First-principles data

The 193Ir Mössbauer spectrum of Mg$_2$IrCu$_3$ (R$\bar{3}$m) was studied in DFT (r2SCAN), where its quadrupole splitting (Ir) equals -5.28 mm/s, its field gradient Vzz (Ir) equals -34.2 ×10²¹ V/m² and its field gradient's asymmetry (Ir) equals 0.00.